Computed values

Calculations on a Ru atom (in a molecule with no bond to the surface; bonded to 10 C) of intact adsorbed Ru(EtCp)2 on β-Si3N4(0001) with 6.0 NH2 and 6.0 NH per nm² (coverage 0.67 per nm²) with PBEsol ΔSCF on r²SCAN+rVV10 geometries (remark: not checked against measurements; less sure for a transition metal in a compound) yield a core-level Ru 3d5/2 binding-energy shift (relative to Ru bonded to 10 C in gaseous Ru(EtCp)2) of -0.80 eV. Calculations on an O atom (of a hydroxyl; neighbours Zn at 1.90 Å (which has 4 O), Zn at 1.95 Å (4 O), Ga at 2.26 Å (5 O); H at 1.005 Å; 1.01 Å from the defect) at interstitial H (charge +1; as a hydroxyl; nearest metals Ga at 2.3 Å, Zn at 2.4 Å, Zn at 2.4 Å, Ga at 2.7 Å and Ga at 3.0 Å) in In-Ga-Zn oxide (amorphous, 1:4:1 metal atomic ratio) with r2SCAN (remark: not checked against measurements; a learned potential made the glass; without the cell's charged background, about 0.2 eV higher per unit of positive charge; with the core hole its sign may differ) yield an O 1s BE shift (initial state only) vs. mean O BE of the defect-free film of 0.21 eV and an O 1s binding energy shift in the initial-state approximation, relative to the same atom without the defect of 0.45 eV.